compound; symmetry; method; remark; mean nearest-neighbour distance [Å]; unit cell dimension c [Å]; average of the 6 shortest interatomic distances from the Hf site [Å]
MgZnHf2O6; R3; DFT (LDA); doubtful; 2.013; 13.86; 2.071